DFT results

freestanding HfO<sub>2</sub> membrane with (111) faces and 5 cation layers, derived from the polar oIII polymorph (Pca2_1), polar direction [001], 1×2 periodicity, adsorbed F⁻ (positive face) and F substituting for lattice O (negative face), each at 1 per 90 Å² cell | r²SCAN+rVV10 (remark: the same calculation in HSE06 missed its lab check; the k-mesh can miss a band edge) | ionisation energy (from the bulk band edge, polarization's positive face) 7.22 eV | ionisation energy (from the bulk band edge, polarization's negative face) 7.93 eV
freestanding ZrO<sub>2</sub> membrane with (001) faces and 6 cation layers, derived from the polar oIII polymorph (Pca2_1), P along c, 1 F⁻ added to the P+ surface and 1 H⁺ to the P− surface per 27 Å² | HSE06 on r²SCAN+rVV10 geometries (remark: this method missed its lab check; sensitive to the arrangement of H; the k-mesh can miss a band edge) | ionisation energy (from the bulk band edge, polarization's positive face) 7.32 eV | ionisation energy (from the bulk band edge, polarization's negative face) 7.51 eV